DFT results

| compound | symmetry | experiment | functional | enthalpy of formation [eV per atom] |
|---|---|---|---|---|
| RbSc(SeO3)2 | P63mc | - | rev-vdW-DF2 | -1.9 |
| NbInO₄ | #13 | - | RPBE | -2.1 |
| alpha-ZrSi | #62 | formation enthalpy = -35.3 kcal/mol (B27, 298 K) | vdW-DF2 | -0.6 |
| Ba₆SbB₃S₁₂ | #14 | - | rVV10 | -1.5 |